| formula | space group | case | functional | result |
|---|---|---|---|---|
| orthorhombic scandium digermanide (ScGe$_2$) | Cmcm, no. 63 | Ge 3d core-level photoemission, reference: germanium, in space group 227 | r2SCAN meta-GGA | Fermi-level-referenced binding energy (BE) 28.52 eV; core-level ΔE$_b$ -0.84 eV; initial-state core-level shift -0.47 eV; core-level shift due to final-state effects -0.37 eV |
| Zr6Pt7Ga16 | Fm-3m | Zr 3d core level, reference: zirconium, in space group 194 | r2SCAN meta-GGA | Fermi-level-referenced binding energy (BE) 179.49 eV; core-level ΔE$_b$ 0.69 eV; initial-state core-level shift 0.75 eV; core-level shift due to final-state effects -0.06 eV |
| orthorhombic Bi$_4$MgNi$_2$ | Cmcm, no. 63 | Mg 2p core-level photoemission, reference: magnesium, in space group 194 | r2SCAN meta-GGA | Fermi-level-referenced binding energy (BE) 49.75 eV; core-level ΔE$_b$ 0.25 eV; initial-state core-level shift 0.02 eV; core-level shift due to final-state effects 0.23 eV |
| monoclinic K$_2$Ni$_2$Se$_5$ | C2/c, no. 15 | K 2p core-level photoemission, reference: potassium, in space group 229 | r2SCAN meta-GGA | Fermi-level-referenced binding energy (BE) 292.14 eV; core-level ΔE$_b$ -2.46 eV; initial-state core-level shift -2.82 eV; core-level shift due to final-state effects 0.36 eV |
| orthorhombic Al$_2$Fe$_3$Si$_4$ | Cmcm, no. 63 | Si 2p core-level photoemission, reference: silicon, in space group 227 | r2SCAN meta-GGA | Fermi-level-referenced binding energy (BE) 99.52 eV; core-level ΔE$_b$ 0.73 eV; initial-state core-level shift 0.86 eV; core-level shift due to final-state effects -0.12 eV |
| B8 aluminium arsenide | - | As 3d5/2 core-level photoemission | HSE06 hybrid DFT | Fermi-level-referenced binding energy (BE) 39.82 eV |
| cubic O$_3$SrV | - | O 1s core-level photoemission, reference: IrO2, in space group 136 | r2SCAN meta-GGA | Fermi-level-referenced binding energy (BE) 529.16 eV; core-level ΔE$_b$ -0.84 eV; initial-state core-level shift -1.18 eV; core-level shift due to final-state effects 0.33 eV |
| CGaTa$_2$ MAX phase | P6$_3$/mmc, no. 194 | C 1s core-level photoemission, reference: graphite, in space group 194 | r2SCAN meta-GGA | Fermi-level-referenced binding energy (BE) 283.33 eV; core-level ΔE$_b$ -1.07 eV; initial-state core-level shift -0.01 eV; core-level shift due to final-state effects -1.06 eV |
| TiTaC2 | P4/mmm | Ti 2p core level, reference: titanium, in space group 194 | r2SCAN meta-GGA | Fermi-level-referenced binding energy (BE) 454.57 eV; core-level ΔE$_b$ 0.77 eV; initial-state core-level shift 0.63 eV; core-level shift due to final-state effects 0.14 eV |
| beta-elemental tin | - | Sn 3d5/2 core-level photoemission | HSE06 hybrid DFT | Fermi-level-referenced binding energy (BE) 482.29 eV |
| Y3WB7 | Cmcm | Y 3d core level, reference: yttrium, in space group 194 | r2SCAN meta-GGA | Fermi-level-referenced binding energy (BE) 154.82 eV; core-level ΔE$_b$ -0.98 eV; initial-state core-level shift -1.60 eV; core-level shift due to final-state effects 0.62 eV |
| tetragonal Nb$_3$Si | - | Si 2p core-level photoemission, reference: silicon, in space group 227 | r2SCAN meta-GGA | Fermi-level-referenced binding energy (BE) 98.10 eV; core-level ΔE$_b$ -0.69 eV; initial-state core-level shift -0.50 eV; core-level shift due to final-state effects -0.19 eV |
| Hg4TeSeS2 | I-42m | S 2p core level, reference: 2H-TaS2, in space group 194 | r2SCAN meta-GGA | Fermi-level-referenced binding energy (BE) 161.03 eV; core-level ΔE$_b$ 0.22 eV; initial-state core-level shift 0.51 eV; core-level shift due to final-state effects -0.29 eV |
| tetragonal CNTa$_2$ | P4/mmm, no. 123 | C 1s core-level photoemission | HSE06 hybrid DFT | Fermi-level-referenced binding energy (BE) 282.97 eV |
| GdRh2B2C | I4/mmm | C 1s core level, reference: graphite, in space group 194 | r2SCAN meta-GGA | Fermi-level-referenced binding energy (BE) 281.49 eV; core-level ΔE$_b$ -2.91 eV; initial-state core-level shift -1.56 eV; core-level shift due to final-state effects -1.34 eV |
| tetragonal In$_4$Pd$_2$Sc | P4/mmm, no. 123 | Pd 3d core-level photoemission, reference: palladium, in space group 225 | r2SCAN meta-GGA | Fermi-level-referenced binding energy (BE) 336.52 eV; core-level ΔE$_b$ 1.44 eV; initial-state core-level shift 0.76 eV; core-level shift due to final-state effects 0.68 eV |
| orthorhombic copper germanium selenide | - | Cu 2p3/2 core-level photoemission | HSE06 hybrid DFT | Fermi-level-referenced binding energy (BE) 930.13 eV |
| cubic titanium monocarbide | - | C 1s core-level photoemission | HSE06 hybrid DFT | Fermi-level-referenced binding energy (BE) 281.09 eV |
| tetragonal Ag$_6$GeO$_8$S | I4$_1$/amd, no. 141 | S 2p core-level photoemission, reference: 2H-TaS2, in space group 194 | r2SCAN meta-GGA | Fermi-level-referenced binding energy (BE) 168.07 eV; core-level ΔE$_b$ 7.26 eV; initial-state core-level shift 5.54 eV; core-level shift due to final-state effects 1.72 eV |
| tetragonal Bi$_2$FeLa$_4$ | I4/mmm, no. 139 | Bi 4f core-level photoemission, reference: bismuth, in space group 166 | r2SCAN meta-GGA | Fermi-level-referenced binding energy (BE) 156.52 eV; core-level ΔE$_b$ -0.48 eV; initial-state core-level shift -0.46 eV; core-level shift due to final-state effects -0.02 eV |
| rock-salt ZrN | Fm-3m | N 1s core level | HSE06 hybrid DFT | Fermi-level-referenced binding energy (BE) 397.05 eV |
| rocksalt scandium monoselenide | Fm-3m, no. 225 | Se 3d core-level photoemission, reference: 2H-NbSe2, in space group 194 | r2SCAN meta-GGA | Fermi-level-referenced binding energy (BE) 55.43 eV; core-level ΔE$_b$ 2.33 eV; initial-state core-level shift 1.98 eV; core-level shift due to final-state effects 0.35 eV |
| cubic Al$_4$Ni$_3$ | Ia-3d, no. 230 | Al 2p core-level photoemission, reference: aluminium, in space group 225 | r2SCAN meta-GGA | Fermi-level-referenced binding energy (BE) 72.33 eV; core-level ΔE$_b$ -0.37 eV; initial-state core-level shift -0.70 eV; core-level shift due to final-state effects 0.33 eV |
| ZrTe | P-6m2 | Te 3d5/2 core level | HSE06 hybrid DFT | Fermi-level-referenced binding energy (BE) 570.73 eV |